First-principles data

compound; case; method; remark; result
the aqueous cleavage of the Ge-Si bond of GeH(SiH3)(OH)-SiH3 (a cluster model of SiGe) by OH⁻ with N(CH3)4⁺; 3 further explicit waters, etchant at 1 mol/L, its parts already together, direct path with no adduct; LC-ωPBE-D3(BJ)/SMD//B3LYP-D4; "this method missed its lab check; ωB97M-V's barriers for Ge and SiGe are far above those from measured etch rates"; "Gibbs energy barrier at 25 °C (largest rise from the reactants or any minimum reached first) 95.7 kJ/mol; log10 of the Eyring rate per bond in s⁻¹ (25 °C, 1 mol/L of preassociated etchant) -4.0"
NH₃-assisted hydrolysis of the Si-O bond in Si(OH)₃-OB(OH)₂ (a borosilicate glass cluster model) in aqueous solution; 3 added explicit waters, c(etchant) = 1 mol/L, along the associative path; PBE0-D3(BJ)/SMD//B3LYP-D4; this method missed its lab check; "Gibbs energy barrier at 25 °C (largest rise from the reactants or any minimum reached first) 50.2 kJ/mol; log10 of the Eyring rate per bond in s⁻¹ (25 °C, 1 mol/L of etchant) 4.0"
Hf–O bond cleavage in the hafnium silicate cluster model HfF₃–OSi(OH)₃ by HF with H₃O⁺ in aqueous solution; microsolvated by 3 additional waters, etchant at 1 mol L⁻¹ with its components already associated, alternative to the lowest-energy path found, new group first adds to the metal; LC-ωPBE-D3(BJ)/SMD//B3LYP-D4; "this method missed its lab check; the metal has fewer neighbors than in many solids, so may react far more easily than its film; the metal may hold too few waters; ωB97M-V's barriers on metals are below measured ones; forms with a further bridge, which can be much lower, were left out"; Gibbs energy barrier at 25 °C (largest rise from the reactants or any minimum reached first) 43.2 kJ/mol
Zr–N bond breaking by acid (H₃O⁺) hydrolysis at an oxidized zirconium nitride surface in water (cluster model: ZrF₃-NHZr(OH)₃); explicit solvation by 3 extra waters, 1 molar etchant, hydrolytic mechanism; ωB97M-V/C-PCM//B3LYP-D4; "this method missed its lab check; the metal has fewer neighbors than in many solids, so may react far more easily than its film; the metal may hold too few waters; ωB97M-V's barriers on metals are below measured ones; forms with a further bridge, which can be much lower, were left out"; "Gibbs energy barrier at 25 °C (largest rise from the reactants or any minimum reached first) 76.3 kJ/mol; log10 of the Eyring rate per bond in s⁻¹ (25 °C, 1 mol/L of etchant) -0.6"
aqueous-phase scission of the silicon–oxygen bond in Si(OH)₂F-OSiH₃ (a molecular model for SiO₂) by the HF₂⁻ ion; 1 M etchant, 6 more waters treated explicitly, associative channel, distinct from the lowest-lying path found; r2SCAN-D4/SMD//B3LYP-D4; this method missed its lab check; Gibbs energy barrier at 25 °C (largest rise from the reactants or any minimum reached first) 35.7 kJ/mol
cleavage of the Zn–O bond in the Zn(OH)(H₂O)₂–OSn(OH)₃ cluster (a model of In, Ga, Zn or Sn oxide, e.g. IGZO or ITO) by aqueous HF₂⁻; explicit solvation by 3 extra H2O, etchant conc. 1 M, alternate mechanism to the lowest found, via initial addition of the new ligand to the metal; ωB97M-V/C-PCM//B3LYP-D4; "this method missed its lab check; the metal has fewer neighbors than in many solids, so may react far more easily than its film; the metal may hold too few waters; ωB97M-V's barriers on metals are below measured ones; forms with a further bridge, which can be much lower, were left out"; Gibbs energy barrier at 25 °C (largest rise from the reactants or any minimum reached first) 40.8 kJ/mol
aqueous cleavage of the Si-O bond of Si(C(CH3)3)(CH3)2-OSiH3 (a cluster model of a silylated oxide or low-k film) by HF2⁻; 1 M etchant, 3 more waters treated explicitly, associative channel, distinct from the lowest-lying path found; r2SCAN-D4/SMD//B3LYP-D4; this method missed its lab check; Gibbs energy barrier at 25 °C (largest rise from the reactants or any minimum reached first) 101.6 kJ/mol
oxidation of the Ge–Si bond in SiGe (modeled by the cluster GeH₃-SiH₃) by H₂O₂ combined with HF in aqueous solution; 3 more explicit waters, c(etchant) = 1 mol/L, etchant preassembled, oxidation in multiple steps; ωB97M-V/C-PCM//B3LYP-D4; "this method missed its lab check; ωB97M-V's barriers for Ge and SiGe are far above those from measured etch rates"; "Gibbs energy barrier at 25 °C (largest rise from the reactants or any minimum reached first) 138.4 kJ/mol; log10 of the Eyring rate per bond in s⁻¹ (25 °C, 1 mol/L of preassociated etchant) -11.5"
Si–Si bond scission by aqueous HF₂⁻ in SiF₃-Si(SiH₃)(GeH₃)₂ (SiGe cluster model); 3 added explicit waters, c(etchant) = 1 mol/L, along the associative path; ωB97M-V/SMD//B3LYP-D4; "this method missed its lab check; a lower path may exist"; "Gibbs energy barrier at 25 °C (largest rise from the reactants or any minimum reached first) 31.7 kJ/mol; log10 of the Eyring rate per bond in s⁻¹ (25 °C, 1 mol/L of etchant) 7.2"
neutral Si–O bond hydrolysis in Si(OSiH₃)(OH)₂–OSiH₃ (SiO₂ cluster model) in water; no extra explicit H2O, [etchant] = 1 M, associative mechanism; LC-ωPBE-D3(BJ)/SMD//B3LYP-D4; this method missed its lab check; "Gibbs energy barrier at 25 °C (largest rise from the reactants or any minimum reached first) 143.8 kJ/mol; log10 of the Eyring rate per bond in s⁻¹ (25 °C, in pure water) -12.4"
NH₃-assisted hydrolysis of the Si–H bond in SiH₃-H in aqueous solution; 1 M etchant, 3 more waters treated explicitly, associative channel, distinct from the lowest-lying path found; LC-ωPBE-D3(BJ)/SMD//B3LYP-D4; this method missed its lab check; Gibbs energy barrier at 25 °C (largest rise from the reactants or any minimum reached first) 92.0 kJ/mol
aqueous oxidation of the Si-As bond of SiH2(OH)-AsH2 (a cluster model of arsenic-doped silicon) by H2O2 with HF; 3 more explicit waters, c(etchant) = 1 mol/L, etchant preassembled, oxidation in multiple steps; ωB97M-V/SMD//B3LYP-D4; this method missed its lab check; "Gibbs energy barrier at 25 °C (largest rise from the reactants or any minimum reached first) 86.1 kJ/mol; log10 of the Eyring rate per bond in s⁻¹ (25 °C, 1 mol/L of preassociated etchant) -2.3"